According to r2SCAN meta-GGA, a (11-3)-oriented ordered CdSbAs0.25P0.75 surface in No. 5 (remark: may be polar) has a specific surface energy of 0.4 J m⁻².